Calculated properties

ScPt2Zn2 (P4/mmm), on the lattice of LaPt2Zn2 by r2SCAN → mean density of states in a window of roughly ±0.2 eV centred on EF 0.497 states/eV per atom, VRH shear modulus G 11.49 GPa, Hill Young's modulus EH 32.77 GPa, elastic stiffness c11 112.7 GPa, elastic stiffness c12 24.64 GPa, elastic stiffness c13 60.33 GPa
Zr3Ti3CoSeS (No. 174) by r2SCAN → mean density of states in a window of roughly ±0.2 eV centred on EF 0.634 states/eV per atom, VRH shear modulus G 81.09 GPa, Hill Young's modulus EH 204.9 GPa, elastic stiffness c11 235.1 GPa, elastic stiffness c12 87.66 GPa, elastic stiffness c13 104.0 GPa
Sc2IrCoGa4 (No. 38), -2% biaxial strain in the (001) plane by PBEsol → mean density of states in a window of roughly ±0.2 eV centred on EF 0.717 states/eV per atom, E_strained − E_unstrained 9.184 meV atom⁻¹, average in-plane stress (tensile positive) -4.490 GPa
ZrMoSnSe6 (No. 156) by r²SCAN+rVV10 → mean density of states in a window of roughly ±0.2 eV centred on EF 0.229 states/eV per atom
Ni5ZnAl2 (No. 65) by TASK → mean density of states in a window of roughly ±0.2 eV centred on EF 0.261 states/eV per atom
β-CoGa, +1.5% biaxial strain in the (111) plane by PBEsol → mean density of states in a window of roughly ±0.2 eV centred on EF 0.720 states/eV per atom, average electron speed at the Fermi level 2.582 10⁵ m/s, E_strained − E_unstrained 5.350 meV atom⁻¹, average in-plane stress (tensile positive) 5.777 GPa
Mn6ZnSnN2 (No. 123), +1% uniaxial strain along [100] by PBEsol → mean density of states in a window of roughly ±0.2 eV centred on EF 0.770 states/eV per atom, spin polarization ratio near the Fermi energy -28.29 %, largest single-site spin moment (m_max) 1.076 μ_B, E_strained − E_unstrained 1.355 meV atom⁻¹, axial stress under uniaxial loading (tensile positive) 3.911 GPa
Ta5NbC3 (No. 157) by HSE06 → mean density of states in a window of roughly ±0.2 eV centred on EF 0.213 states/eV per atom